Computed values

TiCoNiCu, (110) film, about 8 Å thick, with Al for the outermost Cu
functional: DFT (PBEsol)
average nearest-neighbor distance: 2.401 angstrom
thickness between the outermost atoms: 6.806 angstrom
d_NN between a substituted site and the rest of the film: 2.477 angstrom

Mn2CuCoSe4 (P-42m, tetragonal)
functional: r2SCAN-L
remark: doubtful
net magnetic moment μ: 0.75 μB/atom

CuZnBi (F-43m, cubic), (110) surface, thickness t = 8.7 Å
functional: r2SCAN+SOC
E_vac − E_F: 3.75 eV

KNaPtTe2 (Cmc21), Sb substituting for Te (7-fold site), 1 in 12
functional: MACE-MPA-0 (machine-learned potential)
substitution energy E_sub: 0.95 eV

Sb4SiSe8 (F-43m, cubic)
functional: MS2
median energy of optical transitions: 3.296 eV

hexagonal ZnTiO3, Bi-for-Zn substitution, substituted fraction x = 1/8
functional: LDA+U
total spin magnetic moment of the cell: 1 μ_B
max. atomic spin moment m_s: 0.259 μ_B

Sc5Si2Sb (Fmmm, orthorhombic), neutral Sb vacancy defect, 32-atom supercell
functional: HSE06 hybrid DFT
DOS within ~0.4 eV of E_F: 0.931 states/eV per atom

ScBi3S6 (P2_1/m, monoclinic), (010) surface, thickness t = 7.7 Å
functional: r2SCAN meta-GGA
ionisation energy: 5.68 eV